{"formula": "monoclinic Mg₃SSeTe", "sg": "Cm", "xc": "DFT (PBEsol)", "mh* (harmonic average over directions) [m0]": 0.677, "Voigt–Reuss–Hill shear modulus [GPa]": 14.69, "Hill-averaged Young's modulus [GPa]": 39.82, "νH": 0.356, "speed of sound (longitudinal, polycrystalline) [km s⁻¹]": 4.531}
{"formula": "triclinic CoHgC₄N₄Se₃S", "sg": "P1", "xc": "DFT (r2SCAN)", "lowest optical phonon frequency at Γ (imaginary shown as negative) [cm^-1]": 35.61}
{"formula": "orthorhombic TiPd martensite", "case": "+2.25% shear deformation between [001] and [100]", "xc": "SevenNet-l3i5 (machine-learned potential)", "remark": "without LO-TO splitting", "highest phonon wavenumber at q = 0 (without LO–TO splitting) [cm^-1]": 197}
{"formula": "orthorhombic Ga₂AlIn₄P₇ (gallium aluminum indium phosphide)", "sg": "Imm2", "xc": "DFT (PBEsol)", "V/N [A^3/atom]": 23.0}
{"formula": "orthorhombic Be₂Cd₂STe₃", "sg": "Pmm2", "case": "lattice parameters set to Be₂Hg₂STe₃ values", "xc": "BLYP+D4", "remark": "without LO-TO splitting", "highest phonon wavenumber at q = 0 (without LO–TO splitting) [cm^-1]": 489}
{"formula": "Cd2PbS2Te", "sg": "I-4m2", "xc": "DFT (LDA)", "conduction-band effective mass [m0]": 0.30}
{"formula": "rhombohedral NaSr₂CsCl₆ (sodium strontium cesium chloride)", "sg": "R3", "case": "lattice parameters set to NaSr₂TlCl₆ values", "xc": "DFT (PBEsol)", "low-frequency dielectric constant": 6.6}
{"formula": "monoclinic MgTiSiO₅", "sg": "Cc", "xc": "DFT (PBEsol)", "low-frequency dielectric constant": 51.9}